Calculated properties

1. Ni2BiS (space group Pmma): r²SCAN+rVV10 interband ε2 (3 eV) 10, interband ε2 (5 eV) 7.7
2. BaIr3Si2 (space group P6/mmm): r2SCAN meta-GGA interband ε2 (3 eV) 8.4, interband ε2 (5 eV) 6.2
3. Hf4AlP (space group I422): r2SCAN meta-GGA interband ε2 (3 eV) 15, interband ε2 (5 eV) 8.6
4. Y4Ge5Si2 (space group P2/m): r2SCAN meta-GGA interband ε2 (3 eV) 15, interband ε2 (5 eV) 8.7
5. tetragonal La2Ni3IrGa4 (space group P-4m2): r2SCAN meta-GGA interband ε2 (0.5 eV) 79, interband ε2 (0.75 eV) 58, interband ε2 (1 eV) 42, interband ε2 (1.25 eV) 24, interband ε2 (1.5 eV) 18, interband ε2 (2 eV) 21
6. monoclinic Ca2AuSi (space group P21/m): r2SCAN meta-GGA interband ε2 (3 eV) 8.4, interband ε2 (5 eV) 5.1
7. orthorhombic Sr2Bi3 (space group Pnna): r²SCAN+rVV10 interband ε2 (0.5 eV) 26, interband ε2 (0.75 eV) 19, interband ε2 (1 eV) 18, interband ε2 (1.25 eV) 18, interband ε2 (1.5 eV) 21, interband ε2 (2 eV) 15
8. tetragonal Zr4Au3In (space group P4/mmm): r2SCAN meta-GGA interband ε2 (3 eV) 11, interband ε2 (5 eV) 9.3
9. Co3Ga (space group P63/mmc): r2SCAN meta-GGA interband ε2 (0.5 eV) 77, interband ε2 (0.75 eV) 53, interband ε2 (1 eV) 29, interband ε2 (1.25 eV) 29, interband ε2 (1.5 eV) 22, interband ε2 (2 eV) 18
10. monoclinic Sc2TaNbC4 (space group P2/m): r2SCAN meta-GGA interband ε2 (0.5 eV) 28, interband ε2 (0.75 eV) 32, interband ε2 (1 eV) 27, interband ε2 (1.25 eV) 22, interband ε2 (1.5 eV) 19, interband ε2 (2 eV) 16
11. PdCuAg (space group Cmcm): r2SCAN meta-GGA interband ε2 (0.5 eV) 48, interband ε2 (0.75 eV) 22, interband ε2 (1 eV) 18, interband ε2 (1.25 eV) 19, interband ε2 (1.5 eV) 17, interband ε2 (2 eV) 14
12. monoclinic Pd5Bi (space group C2/m): r2SCAN meta-GGA interband ε2 (0.5 eV) 92, interband ε2 (0.75 eV) 77, interband ε2 (1 eV) 58, interband ε2 (1.25 eV) 42, interband ε2 (1.5 eV) 31, interband ε2 (2 eV) 20
13. La2Ni4PdAs3 (space group P-4m2): r2SCAN meta-GGA interband ε2 (0.5 eV) 50, interband ε2 (0.75 eV) 24, interband ε2 (1 eV) 21, interband ε2 (1.25 eV) 20, interband ε2 (1.5 eV) 26, interband ε2 (2 eV) 15
14. rhombohedral Ba3Pt8Ag (space group R3m): r2SCAN meta-GGA interband ε2 (0.5 eV) 38, interband ε2 (0.75 eV) 29, interband ε2 (1 eV) 19, interband ε2 (1.25 eV) 18, interband ε2 (1.5 eV) 21, interband ε2 (2 eV) 25
15. orthorhombic ScVFe (space group Imma): r2SCAN meta-GGA interband ε2 (0.5 eV) 52, interband ε2 (0.75 eV) 47, interband ε2 (1 eV) 47, interband ε2 (1.25 eV) 39, interband ε2 (1.5 eV) 37, interband ε2 (2 eV) 23
16. Ta2Co2Zn (space group P4/mbm): r2SCAN meta-GGA interband ε2 (0.5 eV) 64, interband ε2 (0.75 eV) 47, interband ε2 (1 eV) 30, interband ε2 (1.25 eV) 26, interband ε2 (1.5 eV) 27, interband ε2 (2 eV) 24
17. monoclinic CuAu2Sn4 (space group C2/m): r2SCAN meta-GGA interband ε2 (0.5 eV) 77, interband ε2 (0.75 eV) 73, interband ε2 (1 eV) 61, interband ε2 (1.25 eV) 49, interband ε2 (1.5 eV) 39, interband ε2 (2 eV) 22
18. tetragonal Pd5SbTe (space group P4/mmm): r2SCAN meta-GGA interband ε2 (3 eV) 10, interband ε2 (5 eV) 5.4
19. tetragonal BiPtInO6 (space group P42nm): r2SCAN meta-GGA interband ε2 (3 eV) 6.0, interband ε2 (5 eV) 4.9
20. tetragonal V2Co2Rh (space group P4/mbm): r2SCAN meta-GGA interband ε2 (3 eV) 31, interband ε2 (5 eV) 8.6
21. cubic V6RuGe (space group Pm-3): r2SCAN meta-GGA interband ε2 (0.5 eV) 118, interband ε2 (0.75 eV) 71, interband ε2 (1 eV) 64, interband ε2 (1.25 eV) 62, interband ε2 (1.5 eV) 48, interband ε2 (2 eV) 29
22. cubic HfZrRhPd (space group F-43m): r2SCAN meta-GGA interband ε2 (0.5 eV) 104, interband ε2 (0.75 eV) 32, interband ε2 (1 eV) 19, interband ε2 (1.25 eV) 18, interband ε2 (1.5 eV) 18, interband ε2 (2 eV) 6.3
23. orthorhombic CaPdAl3 (space group Pnma): r2SCAN meta-GGA interband ε2 (0.5 eV) 64, interband ε2 (0.75 eV) 70, interband ε2 (1 eV) 38, interband ε2 (1.25 eV) 26, interband ε2 (1.5 eV) 22, interband ε2 (2 eV) 20
24. orthorhombic Hf2Rh5Au (space group Pbam): r2SCAN meta-GGA interband ε2 (3 eV) 26, interband ε2 (5 eV) 10
25. tetragonal Ti2FeNi9 (space group P4/mmm): r2SCAN meta-GGA interband ε2 (3 eV) 21, interband ε2 (5 eV) 7.0
26. cubic HfNiRhSn (space group F-43m): r2SCAN meta-GGA interband ε2 (3 eV) 12, interband ε2 (5 eV) 16
27. Y2Ga7 (space group P-3m1): r2SCAN meta-GGA interband ε2 (3 eV) 21, interband ε2 (5 eV) 6.4
28. hexagonal Ti6MnGe2 (space group P-62m): r2SCAN meta-GGA interband ε2 (3 eV) 17, interband ε2 (5 eV) 8.3
29. Y4SbSe3 (space group I4/mmm): r²SCAN+rVV10 interband ε2 (3 eV) 4.1, interband ε2 (5 eV) 7.2
30. LaScGe3 (space group P63/mmc): r2SCAN meta-GGA interband ε2 (0.5 eV) 18, interband ε2 (0.75 eV) 16, interband ε2 (1 eV) 29, interband ε2 (1.25 eV) 27, interband ε2 (1.5 eV) 21, interband ε2 (2 eV) 19
31. Sc2Co3Cu (space group R-3m): r2SCAN meta-GGA interband ε2 (3 eV) 15, interband ε2 (5 eV) 8.1
32. trigonal Zn4Ga7Al (space group P-3m1): r2SCAN meta-GGA interband ε2 (3 eV) 12, interband ε2 (5 eV) 1.7